DFT results

With B3LYP-D4/C-PCM with no outer waters, we obtain for aqueous [Ta(C5HF6O2)(OH)4] (distorted octahedral, singlet, ligand bound by 2 carbonyl O; ligand, in any protonation state: hexafluoroacetylacetonate) a bond length from Ta to the ligand's carbonyl O of 2.207 Å, a minimum Ta–OH bond distance of 1.918 Å and a longest Ta–O(hydroxide) bond length of 1.927 Å.